r²SCAN predicts that Zr3Ge2 [P4/mbm] has a mean atomic volume of 19.5 Å³/atom. HSE06 gives TbTaOs2 [Fm-3m] (remark: 4f levels left out) a calculated electronic band gap of 0.00 eV.